Relaxed structures from a DFT study of Cd on Al's site at the threading edge (a-type) dislocation in AlN (P63mc)

They can include metastable forms and reference structures, such as a clean host or a free molecule. Learned potentials proposed many of the starting structures, and made any amorphous part.

The defect in the perfect supercell (Al335CdN336, charge -1), relaxed in r2SCAN:
672
Lattice="17.088 -18.8346 0 20.1949 18.8346 0 0 0 9.9566" pbc="T T T"
N 15.533 -14.34 1.879
N 18.643 -14.339 1.879
N 21.755 -14.346 1.877
N 10.868 -11.656 1.882
N 17.088 -11.65 1.876
N 23.308 -11.655 1.882
N 13.971 -11.648 1.882
N 20.205 -11.648 1.882
N 9.318 -8.967 1.883
N 12.423 -8.962 1.883
N 15.533 -8.963 1.882
N 18.643 -8.963 1.882
N 21.754 -8.962 1.884
N 24.858 -8.966 1.884
N 7.767 -6.279 1.883
N 10.872 -6.275 1.884
N 13.98 -6.275 1.884
N 17.088 -6.274 1.884
N 20.196 -6.274 1.884
N 23.304 -6.274 1.885
N 26.409 -6.277 1.885
N 29.514 -6.281 1.884
N 6.216 -3.591 1.882
N 9.322 -3.587 1.883
N 12.428 -3.586 1.884
N 15.535 -3.586 1.885
N 18.642 -3.586 1.885
N 21.748 -3.586 1.885
N 24.855 -3.586 1.885
N 27.96 -3.588 1.884
N 31.065 -3.592 1.882
N 1.561 -0.903 1.879
N 4.667 -0.901 1.876
N 7.772 -0.897 1.882
N 10.877 -0.896 1.884
N 13.983 -0.896 1.885
N 17.088 -0.896 1.886
N 20.194 -0.896 1.886
N 23.3 -0.896 1.885
N 26.405 -0.897 1.884
N 29.51 -0.898 1.882
N 32.615 -0.901 1.876
N 35.721 -0.903 1.879
N 3.116 1.79 1.879
N 6.228 1.797 1.882
N 9.329 1.795 1.884
N 12.432 1.794 1.885
N 15.536 1.794 1.886
N 18.641 1.794 1.886
N 21.746 1.794 1.886
N 24.85 1.794 1.885
N 27.953 1.795 1.884
N 31.054 1.797 1.882
N 34.166 1.79 1.879
N 7.774 4.488 1.882
N 10.878 4.485 1.884
N 13.983 4.484 1.885
N 17.088 4.483 1.886
N 20.194 4.483 1.886
N 23.299 4.484 1.885
N 26.404 4.485 1.884
N 29.509 4.487 1.882
N 32.615 4.488 1.877
N 9.325 7.177 1.884
N 12.429 7.174 1.885
N 15.535 7.173 1.885
N 18.641 7.172 1.885
N 21.747 7.172 1.885
N 24.853 7.173 1.884
N 27.958 7.175 1.883
N 10.875 9.866 1.885
N 13.98 9.862 1.885
N 17.087 9.861 1.884
N 20.194 9.861 1.884
N 23.301 9.861 1.884
N 26.408 9.863 1.884
N 15.532 12.548 1.883
N 18.64 12.549 1.882
N 21.748 12.549 1.882
N 24.857 12.549 1.883
N 17.083 15.233 1.882
N 20.194 15.239 1.877
N 23.306 15.233 1.882
N 17.088 -17.041 2.171
Al 13.985 -15.249 2.457
Al 17.088 -15.232 2.51
Al 20.191 -15.249 2.457
Al 12.426 -12.556 2.469
Al 15.532 -12.551 2.463
Al 18.643 -12.551 2.463
Al 21.75 -12.556 2.469
Al 10.873 -9.865 2.472
Al 13.978 -9.861 2.472
Al 17.088 -9.864 2.469
Al 20.197 -9.861 2.472
Al 23.303 -9.864 2.473
Al 26.409 -9.865 2.474
Al 9.32 -7.175 2.473
Al 12.426 -7.172 2.473
Al 15.534 -7.174 2.472
Al 18.642 -7.174 2.473
Al 21.75 -7.172 2.474
Al 24.856 -7.174 2.474
Al 27.962 -7.175 2.474
Al 4.662 -4.489 2.472
Al 7.767 -4.484 2.472
Al 10.873 -4.483 2.473
Al 13.981 -4.483 2.474
Al 17.088 -4.484 2.474
Al 20.195 -4.483 2.474
Al 23.302 -4.483 2.474
Al 26.409 -4.484 2.474
Al 29.515 -4.485 2.473
Al 3.11 -1.798 2.463
Al 6.214 -1.794 2.469
Al 9.321 -1.793 2.472
Al 12.428 -1.793 2.474
Al 15.535 -1.794 2.475
Al 18.641 -1.794 2.475
Al 21.748 -1.793 2.475
Al 24.855 -1.793 2.474
Al 27.961 -1.794 2.473
Al 31.068 -1.794 2.469
Al 34.172 -1.799 2.463
Al 1.566 0.89 2.511
Al 4.666 0.897 2.463
Al 7.772 0.898 2.472
Al 10.877 0.897 2.474
Al 13.982 0.897 2.475
Al 17.088 0.897 2.475
Al 20.194 0.897 2.475
Al 23.3 0.897 2.475
Al 26.406 0.897 2.474
Al 29.511 0.897 2.472
Al 32.617 0.896 2.463
Al 35.716 0.889 2.51
Al 6.214 3.589 2.469
Al 9.322 3.588 2.473
Al 12.429 3.588 2.474
Al 15.535 3.587 2.475
Al 18.641 3.587 2.475
Al 21.747 3.587 2.475
Al 24.854 3.588 2.474
Al 27.961 3.588 2.473
Al 31.068 3.589 2.469
Al 7.768 6.279 2.472
Al 10.875 6.278 2.474
Al 13.981 6.278 2.475
Al 17.088 6.277 2.475
Al 20.194 6.277 2.475
Al 23.301 6.278 2.474
Al 26.408 6.278 2.473
Al 29.514 6.279 2.472
Al 12.427 8.968 2.474
Al 15.534 8.967 2.474
Al 18.641 8.967 2.474
Al 21.748 8.968 2.474
Al 24.855 8.968 2.474
Al 27.962 8.968 2.473
Al 13.98 11.657 2.474
Al 17.088 11.658 2.473
Al 20.194 11.658 2.472
Al 23.301 11.658 2.472
Al 26.409 11.657 2.473
Al 15.532 14.346 2.472
Al 18.642 14.349 2.469
Al 21.747 14.349 2.469
Al 20.195 17.046 2.457
N 13.973 -15.243 4.356
N 17.088 -15.209 4.409
N 20.203 -15.242 4.356
N 12.423 -12.552 4.369
N 21.753 -12.551 4.369
N 15.529 -12.539 4.362
N 18.647 -12.539 4.362
N 10.872 -9.863 4.372
N 13.977 -9.856 4.371
N 17.088 -9.858 4.37
N 20.199 -9.856 4.371
N 23.305 -9.862 4.372
N 26.41 -9.865 4.373
N 9.321 -7.174 4.373
N 12.426 -7.17 4.373
N 15.534 -7.17 4.372
N 18.642 -7.17 4.373
N 21.75 -7.17 4.373
N 24.856 -7.173 4.373
N 27.961 -7.176 4.373
N 4.666 -4.492 4.37
N 7.77 -4.486 4.372
N 10.875 -4.483 4.373
N 13.982 -4.482 4.373
N 17.088 -4.481 4.374
N 20.195 -4.482 4.374
N 23.302 -4.482 4.374
N 26.407 -4.484 4.373
N 29.512 -4.487 4.372
N 3.118 -1.806 4.362
N 6.219 -1.797 4.37
N 9.325 -1.794 4.372
N 12.43 -1.793 4.374
N 15.536 -1.792 4.374
N 18.642 -1.792 4.375
N 21.747 -1.793 4.375
N 24.853 -1.793 4.374
N 27.958 -1.795 4.372
N 31.063 -1.797 4.37
N 34.164 -1.807 4.362
N 1.586 0.878 4.409
N 4.677 0.894 4.362
N 7.777 0.896 4.371
N 10.88 0.897 4.373
N 13.984 0.897 4.374
N 17.089 0.897 4.375
N 20.194 0.897 4.375
N 23.299 0.897 4.374
N 26.403 0.896 4.373
N 29.505 0.895 4.371
N 32.605 0.893 4.362
N 35.696 0.878 4.409
N 6.22 3.59 4.369
N 9.325 3.589 4.372
N 12.43 3.588 4.374
N 15.536 3.587 4.375
N 18.641 3.587 4.375
N 21.747 3.587 4.375
N 24.852 3.587 4.374
N 27.957 3.588 4.372
N 31.063 3.589 4.369
N 7.771 6.281 4.372
N 10.876 6.278 4.373
N 13.982 6.277 4.374
N 17.088 6.276 4.375
N 20.194 6.276 4.374
N 23.3 6.277 4.374
N 26.406 6.278 4.373
N 29.512 6.28 4.372
N 12.427 8.967 4.374
N 15.534 8.966 4.374
N 18.641 8.966 4.374
N 21.748 8.966 4.373
N 24.854 8.967 4.373
N 27.961 8.968 4.373
N 13.978 11.655 4.373
N 17.086 11.655 4.372
N 20.194 11.654 4.372
N 23.302 11.655 4.372
N 26.41 11.656 4.372
N 15.528 14.342 4.371
N 18.64 14.343 4.369
N 21.749 14.343 4.369
N 20.194 17.032 4.356
Al 17.088 -17.04 4.925
Al 15.523 -14.337 4.957
Al 18.653 -14.337 4.957
Al 21.748 -14.35 4.957
Al 10.873 -11.659 4.96
Al 13.979 -11.655 4.957
Al 17.088 -11.659 4.958
Al 20.197 -11.654 4.958
Al 23.303 -11.658 4.961
Al 9.32 -8.968 4.962
Al 12.425 -8.966 4.961
Al 15.534 -8.968 4.96
Al 18.642 -8.968 4.96
Al 21.75 -8.966 4.962
Al 24.856 -8.968 4.963
Al 7.767 -6.278 4.962
Al 10.873 -6.276 4.962
Al 13.981 -6.277 4.962
Al 17.088 -6.277 4.962
Al 20.195 -6.277 4.963
Al 23.303 -6.276 4.963
Al 26.409 -6.278 4.963
Al 29.515 -6.279 4.962
Al 6.214 -3.588 4.96
Al 9.32 -3.587 4.962
Al 12.427 -3.587 4.963
Al 15.534 -3.587 4.963
Al 18.641 -3.587 4.963
Al 21.748 -3.587 4.964
Al 24.855 -3.587 4.963
Al 27.962 -3.587 4.962
Al 31.069 -3.588 4.96
Al 1.558 -0.913 4.957
Al 4.66 -0.897 4.958
Al 7.767 -0.896 4.96
Al 10.875 -0.897 4.962
Al 13.981 -0.897 4.964
Al 17.088 -0.897 4.964
Al 20.195 -0.897 4.964
Al 23.301 -0.897 4.964
Al 26.408 -0.896 4.963
Al 29.515 -0.897 4.961
Al 32.622 -0.897 4.958
Al 35.724 -0.913 4.957
Al 3.123 1.798 4.957
Al 6.218 1.794 4.958
Al 9.324 1.794 4.962
Al 12.429 1.794 4.963
Al 15.535 1.794 4.964
Al 18.641 1.794 4.965
Al 21.747 1.794 4.964
Al 24.853 1.794 4.963
Al 27.959 1.794 4.962
Al 31.064 1.794 4.958
Al 34.159 1.798 4.957
Al 7.768 4.485 4.961
Al 10.875 4.484 4.963
Al 13.981 4.484 4.964
Al 17.088 4.484 4.964
Al 20.194 4.484 4.964
Al 23.301 4.484 4.964
Al 26.408 4.484 4.963
Al 29.515 4.485 4.96
Al 32.623 4.485 4.957
Al 9.321 7.175 4.962
Al 12.428 7.174 4.963
Al 15.534 7.174 4.964
Al 18.641 7.174 4.964
Al 21.748 7.174 4.963
Al 24.855 7.174 4.963
Al 27.962 7.175 4.962
Al 10.874 9.866 4.963
Al 13.98 9.864 4.963
Al 17.088 9.864 4.963
Al 20.195 9.865 4.962
Al 23.301 9.865 4.962
Al 26.409 9.864 4.962
Al 15.533 12.553 4.962
Al 18.641 12.555 4.961
Al 21.748 12.555 4.96
Al 24.856 12.554 4.961
Al 17.085 15.243 4.957
Al 20.195 15.247 4.957
Al 23.304 15.243 4.957
N 15.507 -14.331 6.84
N 18.668 -14.331 6.839
N 1.556 -0.929 6.839
N 35.726 -0.93 6.839
N 3.137 1.808 6.839
N 34.146 1.808 6.839
N 17.088 -17.04 6.851
N 21.76 -14.343 6.857
N 10.868 -11.655 6.86
N 17.088 -11.655 6.859
N 23.308 -11.654 6.86
N 13.973 -11.648 6.856
N 20.203 -11.647 6.856
N 9.318 -8.967 6.861
N 12.423 -8.962 6.86
N 15.533 -8.963 6.86
N 18.643 -8.963 6.86
N 21.753 -8.961 6.861
N 24.858 -8.966 6.862
N 7.767 -6.279 6.861
N 10.873 -6.275 6.862
N 13.98 -6.275 6.862
N 17.088 -6.274 6.862
N 20.196 -6.274 6.862
N 23.304 -6.274 6.862
N 26.409 -6.277 6.863
N 29.514 -6.28 6.862
N 6.216 -3.59 6.86
N 9.322 -3.587 6.861
N 12.428 -3.586 6.863
N 15.535 -3.586 6.863
N 18.642 -3.586 6.863
N 21.748 -3.586 6.863
N 24.855 -3.586 6.863
N 27.96 -3.588 6.862
N 31.065 -3.591 6.86
N 4.663 -0.898 6.859
N 7.772 -0.897 6.86
N 10.877 -0.896 6.862
N 13.983 -0.896 6.863
N 17.088 -0.896 6.864
N 20.194 -0.896 6.864
N 23.3 -0.896 6.864
N 26.405 -0.897 6.862
N 29.51 -0.898 6.86
N 32.618 -0.899 6.859
N 6.228 1.796 6.856
N 9.329 1.795 6.861
N 12.432 1.794 6.863
N 15.536 1.794 6.864
N 18.641 1.794 6.864
N 21.746 1.794 6.864
N 24.85 1.794 6.863
N 27.953 1.795 6.861
N 31.054 1.795 6.856
N 7.775 4.488 6.86
N 10.879 4.485 6.862
N 13.983 4.484 6.864
N 17.088 4.483 6.864
N 20.194 4.483 6.864
N 23.299 4.484 6.863
N 26.404 4.485 6.862
N 29.508 4.487 6.86
N 32.611 4.491 6.857
N 9.325 7.177 6.862
N 12.429 7.174 6.863
N 15.535 7.173 6.863
N 18.641 7.172 6.863
N 21.747 7.172 6.863
N 24.853 7.173 6.863
N 27.958 7.176 6.861
N 10.875 9.866 6.863
N 13.98 9.862 6.862
N 17.087 9.861 6.862
N 20.194 9.861 6.862
N 23.301 9.861 6.862
N 26.408 9.863 6.862
N 15.531 12.548 6.861
N 18.64 12.548 6.86
N 21.749 12.548 6.86
N 24.857 12.549 6.86
N 17.082 15.234 6.856
N 20.194 15.234 6.857
N 23.307 15.234 6.855
Al 13.978 -15.245 7.447
Al 17.088 -15.218 7.418
Al 20.197 -15.245 7.446
Al 12.426 -12.554 7.447
Al 21.75 -12.554 7.447
Al 10.873 -9.864 7.45
Al 13.978 -9.861 7.449
Al 17.088 -9.865 7.449
Al 20.198 -9.861 7.449
Al 4.662 -4.489 7.449
Al 6.213 -1.793 7.449
Al 31.069 -1.794 7.449
Al 1.578 0.883 7.416
Al 7.772 0.898 7.449
Al 29.511 0.898 7.449
Al 35.704 0.883 7.417
Al 6.216 3.588 7.447
Al 31.066 3.588 7.447
Al 7.768 6.279 7.45
Al 29.514 6.279 7.449
Al 20.194 11.658 7.45
Al 15.532 14.346 7.449
Al 18.64 14.347 7.447
Al 21.749 14.348 7.447
Al 20.195 17.038 7.446
Al 15.528 -12.552 7.452
Al 18.647 -12.552 7.452
Al 23.303 -9.864 7.451
Al 26.409 -9.865 7.452
Al 9.32 -7.174 7.451
Al 12.426 -7.172 7.451
Al 15.534 -7.174 7.451
Al 18.641 -7.174 7.451
Al 21.75 -7.172 7.452
Al 24.856 -7.174 7.452
Al 27.962 -7.175 7.452
Al 7.767 -4.484 7.451
Al 10.873 -4.483 7.452
Al 13.981 -4.483 7.452
Al 17.088 -4.484 7.452
Al 20.195 -4.484 7.453
Al 23.302 -4.483 7.452
Al 26.409 -4.484 7.452
Al 29.515 -4.485 7.451
Al 3.107 -1.801 7.452
Al 9.321 -1.793 7.451
Al 12.428 -1.793 7.452
Al 15.535 -1.794 7.453
Al 18.641 -1.794 7.453
Al 21.748 -1.793 7.453
Al 24.855 -1.793 7.453
Al 27.961 -1.794 7.451
Al 34.175 -1.801 7.452
Al 4.666 0.901 7.452
Al 10.877 0.897 7.452
Al 13.982 0.897 7.453
Al 17.088 0.897 7.454
Al 20.194 0.897 7.454
Al 23.3 0.897 7.453
Al 26.406 0.897 7.452
Al 32.616 0.9 7.452
Al 9.323 3.588 7.451
Al 12.429 3.587 7.452
Al 15.535 3.587 7.453
Al 18.641 3.587 7.454
Al 21.747 3.587 7.453
Al 24.854 3.588 7.452
Al 27.96 3.588 7.451
Al 10.875 6.278 7.452
Al 13.981 6.278 7.453
Al 17.088 6.277 7.453
Al 20.194 6.277 7.453
Al 23.301 6.278 7.452
Al 26.408 6.278 7.451
Al 12.427 8.968 7.452
Al 15.534 8.967 7.452
Al 18.641 8.967 7.452
Al 21.748 8.968 7.452
Al 24.855 8.968 7.452
Al 27.962 8.968 7.451
Al 13.98 11.657 7.451
Al 17.087 11.657 7.451
Al 23.302 11.657 7.45
Al 26.409 11.657 7.451
N 1.778 0.767 9.25
N 35.504 0.767 9.25
N 13.972 -15.242 9.348
N 20.204 -15.242 9.348
N 17.088 -14.987 9.251
N 12.418 -12.548 9.347
N 15.508 -12.505 9.348
N 18.668 -12.505 9.348
N 21.758 -12.548 9.348
N 13.971 -9.845 9.348
N 17.088 -9.85 9.348
N 20.205 -9.845 9.349
N 4.672 -4.503 9.348
N 3.137 -1.842 9.348
N 6.226 -1.801 9.348
N 31.055 -1.802 9.348
N 34.144 -1.843 9.348
N 4.718 0.895 9.348
N 7.79 0.897 9.348
N 29.492 0.896 9.349
N 32.564 0.894 9.348
N 6.226 3.593 9.348
N 31.057 3.592 9.347
N 7.774 6.282 9.35
N 29.509 6.281 9.349
N 20.194 11.651 9.35
N 15.522 14.331 9.349
N 18.639 14.337 9.347
N 21.75 14.337 9.347
N 20.194 17.031 9.348
N 10.87 -9.861 9.35
N 23.306 -9.86 9.351
N 26.411 -9.864 9.351
N 9.321 -7.174 9.351
N 12.425 -7.167 9.351
N 15.534 -7.167 9.351
N 18.643 -7.167 9.351
N 21.752 -7.166 9.351
N 24.856 -7.173 9.352
N 27.961 -7.176 9.352
N 7.772 -4.487 9.35
N 10.875 -4.482 9.351
N 13.982 -4.481 9.352
N 17.088 -4.481 9.352
N 20.195 -4.48 9.352
N 23.302 -4.481 9.352
N 26.406 -4.484 9.352
N 29.51 -4.489 9.351
N 9.327 -1.794 9.35
N 12.431 -1.793 9.352
N 15.536 -1.792 9.353
N 18.642 -1.792 9.353
N 21.747 -1.792 9.353
N 24.852 -1.793 9.352
N 27.955 -1.796 9.351
N 10.884 0.897 9.351
N 13.985 0.897 9.352
N 17.089 0.897 9.353
N 20.193 0.897 9.353
N 23.297 0.897 9.353
N 26.399 0.896 9.351
N 9.328 3.589 9.351
N 12.431 3.588 9.352
N 15.536 3.587 9.353
N 18.641 3.587 9.353
N 21.746 3.587 9.353
N 24.851 3.587 9.352
N 27.955 3.589 9.351
N 10.877 6.279 9.352
N 13.982 6.277 9.353
N 17.088 6.276 9.353
N 20.194 6.276 9.353
N 23.3 6.277 9.352
N 26.405 6.278 9.351
N 12.427 8.966 9.352
N 15.534 8.965 9.352
N 18.641 8.964 9.352
N 21.748 8.964 9.351
N 24.854 8.966 9.351
N 27.961 8.968 9.351
N 13.976 11.652 9.351
N 17.086 11.652 9.351
N 23.303 11.652 9.35
N 26.412 11.653 9.35
Cd 17.087 -17.041 9.944
Al 15.53 -14.312 9.926
Al 18.646 -14.312 9.926
Al 21.751 -14.348 9.933
Al 10.87 -11.658 9.938
Al 17.088 -11.653 9.93
Al 23.306 -11.657 9.939
Al 13.966 -11.64 9.939
Al 20.209 -11.64 9.939
Al 9.319 -8.968 9.94
Al 12.422 -8.96 9.94
Al 15.533 -8.965 9.938
Al 18.643 -8.965 9.938
Al 21.754 -8.96 9.94
Al 24.857 -8.967 9.941
Al 7.767 -6.279 9.94
Al 10.872 -6.275 9.94
Al 13.98 -6.276 9.94
Al 17.088 -6.277 9.94
Al 20.196 -6.276 9.941
Al 23.304 -6.275 9.941
Al 26.409 -6.277 9.941
Al 29.515 -6.28 9.941
Al 6.215 -3.59 9.937
Al 9.32 -3.587 9.94
Al 12.427 -3.586 9.941
Al 15.534 -3.587 9.941
Al 18.641 -3.587 9.942
Al 21.748 -3.586 9.942
Al 24.855 -3.586 9.942
Al 27.961 -3.588 9.94
Al 31.067 -3.591 9.938
Al 1.584 -0.919 9.926
Al 4.665 -0.899 9.93
Al 7.77 -0.896 9.938
Al 10.876 -0.896 9.94
Al 13.982 -0.897 9.942
Al 17.088 -0.897 9.942
Al 20.195 -0.897 9.942
Al 23.301 -0.896 9.942
Al 26.407 -0.896 9.941
Al 29.512 -0.897 9.938
Al 32.617 -0.9 9.93
Al 35.699 -0.92 9.926
Al 3.141 1.779 9.925
Al 6.237 1.797 9.939
Al 9.33 1.795 9.94
Al 12.431 1.794 9.942
Al 15.536 1.794 9.942
Al 18.641 1.794 9.943
Al 21.747 1.794 9.942
Al 24.851 1.794 9.942
Al 27.952 1.795 9.94
Al 31.045 1.797 9.939
Al 34.141 1.779 9.926
Al 7.771 4.487 9.939
Al 10.876 4.485 9.941
Al 13.982 4.484 9.942
Al 17.088 4.484 9.942
Al 20.194 4.484 9.943
Al 23.3 4.484 9.942
Al 26.406 4.485 9.941
Al 29.512 4.487 9.939
Al 32.62 4.486 9.933
Al 9.323 7.176 9.941
Al 12.428 7.174 9.942
Al 15.535 7.174 9.942
Al 18.641 7.173 9.942
Al 21.748 7.174 9.942
Al 24.854 7.174 9.941
Al 27.96 7.175 9.94
Al 10.875 9.866 9.941
Al 13.98 9.862 9.941
Al 17.088 9.863 9.941
Al 20.194 9.863 9.941
Al 23.301 9.863 9.941
Al 26.409 9.863 9.941
Al 15.53 12.547 9.94
Al 24.858 12.548 9.94
Al 18.642 12.551 9.939
Al 21.747 12.552 9.939
Al 17.078 15.225 9.939
Al 20.195 15.244 9.933
Al 23.311 15.225 9.938
